DFT results

Task: estimate the vdW-DF3-opt1 result for trigonal TiNb3C2P2 (space group P3m1).
Answer: enthalpy of formation -0.97 eV per atom

Task: estimate the SevenNet-l3i5 (machine-learned potential) result for monoclinic Mg2Al (space group C2/c).
Answer: enthalpy of formation 0.02 eV per atom

Task: estimate the MACE-MPA-0 (machine-learned potential) result for monoclinic La3Al15Zr5O37 (space group Cc).
Answer: bulk elastic modulus 122 GPa

Q: What does r²SCAN give for PbO (space group Fm-3m)?
A: The longitudinal acoustic velocity (polycrystalline average) is 3.842 km/s, the polycrystalline shear wave velocity is 1.973 km/s and the elastic-constant Debye temperature T_D is 252.1 K.